Task: estimate the HSE06 result for RbEu2Cl6 (space group P-31m).
Answer: theoretical band gap in one spin channel 7.11 eV

Q: What does r2SCAN+rVV10 give for Se2O2F2 (space group C2)?
A: The hole effective mass mh* at 9° from [100] is 0.49 mₑ, the hole eff. mass (b direction) is 1.1 mₑ and the hole effective mass mh* at 9° from the (001) normal is 4.6 mₑ.

Q: What does r2SCAN give for CaCuF5 (space group C2/c)?
A: The largest sphere-integrated spin magnetisation is 1.19 μ_B and the altermagnetic stabilisation energy, min E_other − min EAM is -1.8 meV per magnetic atom.

Q: What does r2SCAN+U give for Fr2KMn2F7 (space group I4/mmm)?
A: The electron eff. mass (ab plane) is 0.41 mₑ and the electron effective mass along the c axis is 0.49 mₑ.

Q: What does HSE06 give for BaNiFeF7 (space group Cc)?
A: The magnitude of the largest Fe magnetic moment within atomic spheres is 4.06 μ_B, the magnitude of the largest Ni magnetic moment within atomic spheres is 1.74 μ_B and the magnitude of the largest F magnetic moment within atomic spheres is 0.12 μ_B.

Q: What does r2SCAN+rVV10 give for Sn2TeSe2 (space group Immm)?
A: The worst-axis ρ0λ is 32.6 ×10⁻¹⁶ Ω m².

Q: What does r2SCAN give for MgAgGa2 (space group P4/mmm)?
A: The N(EF) is 0.31 per eV per atom.

Q: What does r2SCAN+rVV10 give for CsTl2AgBr4 (space group Cmcm)?
A: The Ag-site Vzz is -0.55 ×10²¹ V/m² and the quadrupole asymmetry parameter for silver is 0.72.